With DFT-PBEsol, we obtain for In5AlP5As (P3m1) (+0.8% uniaxial strain along [1-100]) a calculated band gap of 0.42 eV.